Simulation summary

According to r2SCAN meta-GGA, MgB3N3Se in P-3 has a volume per atom of 14.3 Å³ per atom.